Calculated properties

## 1T-niobium(IV) selenide
PBE+D3(BJ) results
electronic density of states near the Fermi level (within about 0.2 eV): 0.544 states/eV per atom
Fermi velocity averaged over the Fermi surface: 5.145 10⁵ m/s

## Hg₃PAs (P-6m2, No. 187), fixed Cd₃PAs cell
PW91 results
electronic density of states near the Fermi level (within about 0.2 eV): 0.266 states/eV per atom

## YNi₅ (P6/mmm, No. 191)
TPSS results
electronic density of states near the Fermi level (within about 0.2 eV): 0.917 states/eV per atom
spin polarisation in the vicinity of the Fermi level: -32.04 %
maximum local spin moment: 0.363 Bohr magnetons

## ordered Hg₃P₀.₅As₀.₅ (P-6m2, No. 187), at a pressure of 2 GPa
DFT (LDA) results
electronic density of states near the Fermi level (within about 0.2 eV): 0.454 states/eV per atom

## Ni₂GaSb (Pmn2₁, No. 31), biaxially strained by +3.6% in the (001) plane, cell otherwise fixed
DFT (PBE) results
electronic density of states near the Fermi level (within about 0.2 eV): 0.423 states/eV per atom
strain energy: 30.06 meV atom⁻¹
average in-plane normal stress (+ tensile, − compressive): 7.691 GPa

## Ba₂BiNbO₆ (P4/mmm, No. 123)
DFT (PBEsol) results
electronic density of states near the Fermi level (within about 0.2 eV): 0.125 states/eV per atom

## ZrW₂MoN₄ (P2/m, No. 10), biaxially strained by -3% in the (001) plane, cell otherwise fixed
DFT (PBE) results
electronic density of states near the Fermi level (within about 0.2 eV): 0.388 states/eV per atom

## Ta2CN (P4/mmm)
LAK results
electronic density of states near the Fermi level (within about 0.2 eV): 0.345 states/eV per atom
Fermi velocity averaged over the Fermi surface: 10.20 10⁵ m/s

## PbSnTe2 (Pmma), -1% biaxial strain in the (001) plane
DFT (r2SCAN) results
remark: doubtful
electronic density of states near the Fermi level (within about 0.2 eV): 0.071 states/eV per atom

## W2MoTaN4 (P3m1), -1.2% uniaxial strain along [1-100]
DFT (PBE) results
electronic density of states near the Fermi level (within about 0.2 eV): 0.317 states/eV per atom
strain energy: 2.404 meV atom⁻¹
uniaxial tensile stress (negative in compression): -6.508 GPa

## Ni2InSn (Fm-3m)
optB88-vdW results
electronic density of states near the Fermi level (within about 0.2 eV): 0.350 states/eV per atom
Fermi velocity averaged over the Fermi surface: 7.572 10⁵ m/s

## RuCoNiSi₆ (I4mm, No. 107)
DFT (PBE) results
electronic density of states near the Fermi level (within about 0.2 eV): 0.398 states/eV per atom

## HfNbGe₄ (F222, No. 22)
DFT (r2SCAN) results
electronic density of states near the Fermi level (within about 0.2 eV): 0.299 states/eV per atom

## RuNiAl2 (P4/mmm), +1.6% biaxial strain in the (001) plane, other dimensions held
LAK results
electronic density of states near the Fermi level (within about 0.2 eV): 0.319 states/eV per atom
Fermi velocity averaged over the Fermi surface: 5.729 10⁵ m/s
strain energy: 8.493 meV atom⁻¹
average in-plane normal stress (+ tensile, − compressive): 6.308 GPa

## LaGa₃ (Pm-3m, No. 221)
AM05 results
remark: doubtful
electronic density of states near the Fermi level (within about 0.2 eV): 0.511 states/eV per atom

## Rb₃Y₂P₃ (R-3m, No. 166)
DFT (PBEsol) results
electronic density of states near the Fermi level (within about 0.2 eV): 0.516 states/eV per atom